Computed values

ordered Ga0.75Al0.25N [No. 31]
functional: the Wannier-Mott model (on r²SCAN's masses and permittivity)
remark: by the Wannier-Mott model
theoretical binding energy of the exciton that the optical gap counts: 0.08 eV

As2 Ba1 Ge2 [No. 105]
functional: the Wannier-Mott model (on r²SCAN's masses and permittivity)
remark: by the Wannier-Mott model
theoretical binding energy of the exciton that the optical gap counts: 0.01 eV